Ga₃Ru₂Ca (space group P6/mmm, #191) / LDA / average volume per atom: 17 A^3/atom
ordered Sn₀.₅Ge₀.₅ (space group Pmma, #51), at 4 GPa / SOGGA / average volume per atom: 26 A^3/atom
Hf2Ta2C3 (space group I4/mmm) / SevenNet-0 (machine-learned potential) / ΔHf: -0.7 eV atom⁻¹
Al₆IrSi₂ (space group P6̄2m, #189) / rSCAN (remark: doubtful: it includes the strain energy of another functional's geometry) / ΔHf: -0.3 eV atom⁻¹